Simulation summary

formula	symmetry	method	avg. Bader vol. (Si) [Å³]	avg. Bader vol. (C) [Å³]	avg. Bader vol. (H) [Å³]	avg. Bader vol. (Br) [Å³]
C8H22Br2Si3	C2/c	r2SCAN+rVV10	10.0	13.8	7.1	38.1